DFT results

surface-hydroxylated m-HfO2(-111) (2.3 OH_t and 2.3 OH_br per nm²), surface O atom (bonded to 2 Hf, and to Hf of the adsorbate; 0.6 Å below the adsorbate-free surface's top heavy atom) beside the adsorbed product of the step O-H* + (O)2Hf(NMe2)2* → (O)3Hf(NMe2)* + HNMe2 (earlier: Hf(NMe2)4 binds at O-H and loses NMe2 as HNMe2, then the grafted group loses NMe2 as HNMe2 to another O-H), adsorbed at a surface density of 0.76 × 10¹⁴ per cm² by r²SCAN+rVV10 (remark: the product may have lower forms) -> O-Hf bond length (min) 2.13 Å, largest bond length d(O–Hf) 2.15 Å, O(surface)-Hf(adsorbate) bond distance 2.07 Å